DFT results

| Compound | Space group | Functional | Result |
|---|---|---|---|
| CaTi4O9 | P4/n, No. 85 | r2SCAN | rms atomic displacement of calcium per Cartesian direction at 298 K 0.086 angstrom; rms atomic displacement of titanium per Cartesian direction at 298 K 0.075 angstrom; rms atomic displacement of oxygen per Cartesian direction at 298 K 0.093 angstrom |
| Ga4AlSb5 | R3m | r2SCAN+rVV10 | rms atomic displacement of gallium per Cartesian direction at 298 K 0.111 angstrom; rms atomic displacement of aluminum per Cartesian direction at 298 K 0.109 angstrom; rms atomic displacement of antimony per Cartesian direction at 298 K 0.103 angstrom |
| SnGe2Se3 | P3m1, No. 156 | r2SCAN+rVV10 | rms atomic displacement of tin per Cartesian direction at 298 K 0.109 angstrom; rms atomic displacement of germanium per Cartesian direction at 298 K 0.116 angstrom; rms atomic displacement of selenium per Cartesian direction at 298 K 0.102 angstrom |
| BaFe2(PO4)2 | P1, No. 1 | r2SCAN+U | rms atomic displacement of barium per Cartesian direction at 298 K 0.098 angstrom; rms atomic displacement of iron per Cartesian direction at 298 K 0.082 angstrom; rms atomic displacement of phosphorus per Cartesian direction at 298 K 0.070 angstrom; rms atomic displacement of oxygen per Cartesian direction at 298 K 0.090 angstrom |
| Mn4P6N12S | I-43m, No. 217 | r2SCAN | rms atomic displacement of manganese per Cartesian direction at 298 K 0.079 angstrom; rms atomic displacement of phosphorus per Cartesian direction at 298 K 0.055 angstrom; rms atomic displacement of nitrogen per Cartesian direction at 298 K 0.071 angstrom; rms atomic displacement of sulfur per Cartesian direction at 298 K 0.084 angstrom |
| ordered AgGaTe0.5S1.5 | C2, No. 5 | r2SCAN | rms atomic displacement of silver per Cartesian direction at 298 K 0.176 angstrom; rms atomic displacement of gallium per Cartesian direction at 298 K 0.109 angstrom; rms atomic displacement of tellurium per Cartesian direction at 298 K 0.122 angstrom; rms atomic displacement of sulfur per Cartesian direction at 298 K 0.115 angstrom |
| Cu2ZnGeTe2S2 | C2 | r2SCAN | rms atomic displacement of copper per Cartesian direction at 298 K 0.123 angstrom; rms atomic displacement of zinc per Cartesian direction at 298 K 0.112 angstrom; rms atomic displacement of germanium per Cartesian direction at 298 K 0.091 angstrom; rms atomic displacement of tellurium per Cartesian direction at 298 K 0.095 angstrom; rms atomic displacement of sulfur per Cartesian direction at 298 K 0.095 angstrom |
| GeO | P2_12_12_1, No. 19 | r2SCAN | rms atomic displacement of germanium per Cartesian direction at 298 K 0.104 angstrom; rms atomic displacement of oxygen per Cartesian direction at 298 K 0.111 angstrom |